Sc5PBi3As (space group Imm2) by r2SCAN meta-GGA → average distance d_avg from As to the 6 nearest atoms 2.798 Å
ordered YSc3Sb3.5As0.5 (space group No. 44) by r2SCAN meta-GGA → average distance d_avg from As to the 6 nearest atoms 2.882 Å